First-principles data

C diffusion along the Σ = 5 symmetrical [001] tilt boundary on the (210) plane in body-centred cubic W by r²SCAN (remark: this method missed its lab check) -> migration barrier of the interstitial C (along [1-20]) 2.08 eV
C diffusion along the Σ7 (321)[-111] symmetric tilt grain boundary in fcc Cu by PBEsol (remark: the same calculation in r2SCAN missed its lab check) -> migration barrier of the interstitial C (along [-111]) 0.87 eV, migration barrier of the interstitial C (along [1-45]) 0.87 eV